Calculated properties

formula & symmetry & system & theory & remark & work function Φ [eV] \\
\hline
(110) RuCuAl3 surface & I4mm, #107 & slab thickness = 4.4 Å & DFT (LDA) & - & 4.60 \\
(110) Ni4CuAl3 surface & P4/mmm, #123 & slab thickness = 6.1 Å & DFT (LDA) & - & 4.96 \\
(110) ZrPd4Zn5 surface & P4/mmm, #123 & slab thickness = 6.5 Å & hybrid DFT (HSE06) & - & 4.38 \\
(110) full-Heusler TiMn2Al surface & - & slab thickness = 4.2 Å & DFT (r2SCAN) & doubtful & 4.04 \\
(110) plutonium diantimonide surface & Cmce, #64 & slab thickness = 8.6 Å & DFT (PBEsol) & - & 3.77 \\
(100) Zr2Al3 surface & Fdd2, #43 & slab thickness = 4.8 Å & DFT (LDA) & - & 4.06 \\
LaY2Sc2 & - & (101) film, about 12 Å thick (on the ordered crystal's own axes) & DFT (PBEsol) & - & 3.07 \\
(0001) Ti6Bi2N surface & P-3m1, #164 & slab thickness = 4.8 Å & r2SCAN+rVV10+SOC & - & 4.03 \\
Mg5Ga2 & C2/c & (001) surface, 6.8 Å film & DFT (PBEsol) & - & 3.85 \\
Ti2Rh3Cu & - & (10-10)-oriented film, approximately 7 Å thick, {211} in cubic notation & DFT (PBEsol) & - & 4.21 \\
(101) Zr4AuGa surface & P4/mcc, #124 & slab thickness = 8.4 Å & DFT (PBEsol) & - & 3.74 \\
Hf5PtZn4 & P4/mmm & (101) surface, 9.7 Å film & DFT (PBEsol) & - & 4.21 \\